Simulation summary

We ran LAK on r2SCAN geometries on SiGe (F-43m) with V on 6.25% of the Ge sites (1.5×10²¹ cm⁻³) (ordered alloy, periodic array of neutral dopants, at the undoped r2SCAN lattice, no spin-orbit coupling) (remark: not checked against measurements) and found that its mean energy of the minority-spin V d level in the valence band (above the valence band edge) is -0.41 eV, its bottom of the minority-spin V d level in the valence band (above the valence band edge) is -0.82 eV, its top of the minority-spin V d level in the valence band (above the valence band edge) is -0.08 eV, its filling of the minority-spin V d level in the valence band is 85 % and its share on V of the minority-spin V d level in the valence band is 27 %.